Computed values

formula  space group  case  theory  remark  result
zinc-blende gallium monoarsenide  F-43m, cubic  antisite gallium on the arsenic sublattice adjacent to an oxygen-for-arsenic substitution  DFT (r2SCAN)  at or just beyond a band edge in HSE06  (2+/+) thermodynamic transition level above the valence band edge -0.23 eV
B1 magnesium monoxide  -  silver interstitial  DD-RSH-CAM  further charges may be stable  (3+/2+) thermodynamic transition level above the valence band edge 1.29 eV; (3+/2+) thermodynamic transition level below the conduction band edge 7.28 eV; (2+/+) thermodynamic transition level above the valence band edge 1.96 eV; (2+/+) thermodynamic transition level below the conduction band edge 6.61 eV; (+/0) thermodynamic transition level above the valence band edge 7.05 eV; (+/0) thermodynamic transition level below the conduction band edge 1.52 eV
orthorhombic bismuth vanadium tetraoxide  -  hydrogen interstitial  r2SCAN with HSE06 band edges  -  (+/0) thermodynamic transition level above the valence band edge 2.62 eV; (+/0) thermodynamic transition level below the conduction band edge 1.11 eV
lithium scandium oxide (LiScO2)  I4_1/amd, tetragonal  oxygen self-interstitial  hybrid DFT (HSE06)  -  (+/0) thermodynamic transition level above the valence band edge 0.59 eV; (+/0) thermodynamic transition level below the conduction band edge 5.16 eV; (0/2-) thermodynamic transition level above the valence band edge 3.39 eV; (0/2-) thermodynamic transition level below the conduction band edge 2.37 eV
YCuSe2  P2/m, monoclinic  yttrium self-interstitial  hybrid DFT (HSE06)  further charges may be stable  (3+/2+) thermodynamic transition level above the valence band edge 0.95 eV; (3+/2+) thermodynamic transition level below the conduction band edge 0.66 eV; (2+/+) thermodynamic transition level above the valence band edge 1.50 eV; (2+/+) thermodynamic transition level below the conduction band edge 0.11 eV; (+/0) thermodynamic transition level above the valence band edge 1.58 eV; (+/0) thermodynamic transition level below the conduction band edge 0.02 eV
Ge4Te3Se  R3m, rhombohedral  nickel-for-germanium substitution, 9b position, fractional coordinates 0.16, 0.84, 0.33  r2SCAN+rVV10 with HSE06 band edges  -  (0/2-) thermodynamic transition level above the valence band edge 0.20 eV; (0/2-) thermodynamic transition level below the conduction band edge 0.29 eV
BiInS3  Pnma, orthorhombic  bismuth vacancy  r2SCAN+rVV10 with HSE06 band edges  further charges may be stable  (3+/+) thermodynamic transition level above the valence band edge 0.53 eV; (3+/+) thermodynamic transition level below the conduction band edge 1.64 eV; (+/3-) thermodynamic transition level above the valence band edge 1.27 eV; (+/3-) thermodynamic transition level below the conduction band edge 0.91 eV
beta-Ga2O3  C2/m  C on O's site next to Zr on Ga's site  DFT (r2SCAN)  C_O–Zr_Ga(+4) has rearranged away from the named sites; C_O–Zr_Ga(+4) may not be converged  (4+/+) thermodynamic transition level above the valence band edge 1.11 eV
Al17O21N3  P1, triclinic  antisite nitrogen on the oxygen sublattice, Wyck. 1a, frac. coords. 0.15 0.9 0.17  hybrid DFT (HSE06)  further charges may be stable  (0/-) thermodynamic transition level above the valence band edge 1.00 eV; (0/-) thermodynamic transition level below the conduction band edge 4.87 eV
RbAgSe4  P2_12_12_1, orthorhombic  chlorine-for-selenium substitution, Wyck. 4a, frac. coords. 0.19 0.86 0.1  hybrid DFT (HSE06)  -  (+/0) thermodynamic transition level above the valence band edge 0.53 eV; (+/0) thermodynamic transition level below the conduction band edge 1.41 eV; (0/-) thermodynamic transition level above the valence band edge 0.92 eV; (0/-) thermodynamic transition level below the conduction band edge 1.02 eV
Sb2AsS2  C2/m, monoclinic  antimony vacancy, Wyckoff 4i, at 0.05 0 0.33 in direct coordinates  r2SCAN+rVV10 with HSE06 band edges  further charges may be stable  (+/3-) thermodynamic transition level above the valence band edge 0.34 eV; (+/3-) thermodynamic transition level below the conduction band edge 0.30 eV
Sr2Ge3O8  C2/m, monoclinic  hydrogen interstitial  r2SCAN with HSE06 band edges  -  (+/-) thermodynamic transition level above the valence band edge 3.80 eV; (+/-) thermodynamic transition level below the conduction band edge 0.87 eV
sulvanite Cu3VS4  -  silicon-for-vanadium substitution  r2SCAN with HSE06 band edges  -  (0/-) thermodynamic transition level above the valence band edge 0.80 eV; (0/-) thermodynamic transition level below the conduction band edge 1.23 eV
Ca4AsPO  I4mm, tetragonal  sulfur-for-phosphorus substitution  hybrid DFT (HSE06)  -  (+/0) thermodynamic transition level above the valence band edge 2.03 eV; (+/0) thermodynamic transition level below the conduction band edge 0.00 eV
lithium aluminum nitride (Li3AlN2)  Ia-3, cubic  nitrogen self-interstitial  hybrid DFT (HSE06)  -  (2+/+) thermodynamic transition level above the valence band edge 0.41 eV; (2+/+) thermodynamic transition level below the conduction band edge 3.74 eV; (+/0) thermodynamic transition level above the valence band edge 1.46 eV; (+/0) thermodynamic transition level below the conduction band edge 2.69 eV; (0/-) thermodynamic transition level above the valence band edge 2.69 eV; (0/-) thermodynamic transition level below the conduction band edge 1.45 eV
BaAl4S7  Pmn2_1, orthorhombic  nitrogen-for-sulfur substitution, 4b position, fractional coordinates 0.25, 0.17, 0.03  r2SCAN with HSE06 band edges  further charges may be stable  (0/-) thermodynamic transition level above the valence band edge 0.97 eV; (0/-) thermodynamic transition level below the conduction band edge 3.18 eV